Formula, Symmetry, Functional, Result
W2RuN, P-6m2, HSE06 hybrid DFT, bulk modulus 373 GPa
TiSiO4, F-43m, GGA-PBEsol, volume 20.6 Å³ per atom
Sr2TeI2, R-3m, HSE06 hybrid DFT, calculated smallest direct gap 4.135 eV
AlIn5P6, P-31m, PET-OMat-S (machine-learned potential), elastic Debye temperature 195.6 K